Calculated properties

## Cs₂SrCdCl₆ (Fm3̄m)
PET-OMAD-S (machine-learned potential) results
longitudinal speed of sound in a polycrystal: 3.480 km/s
transverse speed of sound in a polycrystal: 1.813 km/s
elastic Debye temperature: 191.3 K

## Fe4Al3GaGe4 (I4mm)
HSE06 results
longitudinal speed of sound in a polycrystal: 6.485 km/s
transverse speed of sound in a polycrystal: 3.800 km/s
elastic Debye temperature: 520.7 K

## Sn₂Ge₇Si (P1)
MACE-MPA-0 (machine-learned potential) results
longitudinal speed of sound in a polycrystal: 4.448 km/s
transverse speed of sound in a polycrystal: 2.419 km/s
elastic Debye temperature: 274.7 K

## AlB₂AsPSb (Cm)
PBEsol results
longitudinal speed of sound in a polycrystal: 6.640 km/s
transverse speed of sound in a polycrystal: 3.990 km/s
elastic Debye temperature: 508.0 K